First-principles data

crystal, symmetry, case, functional, result
ScIn2CrO6, R3, -, PBEsol+DMFT, largest persistent d-electron local moment in the paramagnet 2.935 μ_B; instantaneous d-shell moment (maximum over sites) 3.065 μ_B
inverse Heusler Mn2FeAl, -, -, PBEsol+DMFT, largest persistent d-electron local moment in the paramagnet 2.076 μ_B; instantaneous d-shell moment (maximum over sites) 2.665 μ_B
α-V2O5, -, -, PBEsol+DMFT, largest persistent d-electron local moment in the paramagnet 0.044 μ_B; instantaneous d-shell moment (maximum over sites) 1.462 μ_B
(100)-oriented MgNb2Ir2 surface, P4/mbm, 3.8 Å film, PBEsol+DMFT, largest persistent d-electron local moment in the paramagnet 0.246 μ_B; instantaneous d-shell moment (maximum over sites) 1.737 μ_B; QP mass enhancement 1.123